Within r²SCAN+rVV10, Hf5Zr4 in P63/mcm (partner: MgO(001)) is found to have a work of adhesion to MgO(001) by r2SCAN+rVV10 of 1.04 J/m² and a wetting ratio with MgO(001) by r2SCAN+rVV10 of 0.24.
MnLa<sub>3</sub>N<sub>5</sub> in I4/mcm, tetragonal was studied in r²SCAN+rVV10, where its work of adhesion to MgO(001) by r2SCAN+rVV10 equals 1.02 J/m².
Within r²SCAN+rVV10, V<sub>5</sub>Ti<sub>3</sub>C<sub>3</sub> in P4/mmm, tetragonal (partner: MgO(001)) is found to have a work of adhesion to MgO(001) by r2SCAN+rVV10 of 2.34 J/m².
CoWTi<sub>2</sub> in P4/mmm, tetragonal (partner: MgO(001)) was studied in r²SCAN+rVV10, where its work of adhesion to MgO(001) by r2SCAN+rVV10 equals 2.50 J/m².
Ti<sub>3</sub>MnN<sub>4</sub> in Pm-3m, cubic (partner: MgO(001)) was studied in r²SCAN+rVV10, where its work of adhesion to MgO(001) by r2SCAN+rVV10 equals 2.42 J/m² and its wetting ratio with MgO(001) by r2SCAN+rVV10 equals 0.77.
Within r²SCAN+rVV10, AlZnHf<sub>6</sub> in Fm-3m, cubic (partner: MgO(001), face: (0 0 1)) is found to have a work of adhesion to MgO(001) by r2SCAN+rVV10 of 2.26 J/m² and a wetting ratio with MgO(001) by r2SCAN+rVV10 of 0.52.
Ti2ReCo in Fm-3m (partner: MgO(001)) was studied in r²SCAN+rVV10, where its work of adhesion to MgO(001) by r2SCAN+rVV10 equals 2.42 J/m² and its wetting ratio with MgO(001) by r2SCAN+rVV10 equals 0.34.
Within r²SCAN+rVV10, NiHf<sub>5</sub>Sb<sub>3</sub> in P6<sub>3</sub>/mcm, hexagonal (partner: MgO(001), face: (0 0 1)) is found to have a work of adhesion to MgO(001) by r2SCAN+rVV10 of 0.99 J/m².